First-principles data

With DFT-PBEsol, we obtain for a neutral Ge vacancy (next to 3 Ge and 1 Si) in GeSi3 (P21/m) (32-atom cell, Ge-rich) (remark: doubtful: it includes the strain energy of another functional's geometry) a ΔEf of 2.45 eV.

Calculations on Va(S)^× in PbS (I4/mmm) (biaxially strained by +2.25% in the (001) plane, supercell of 32 atoms, lead-rich) with DFT (r2SCAN) (remark: doubtful: it includes the strain energy of another functional's geometry) yield a ΔEf of 1.29 eV.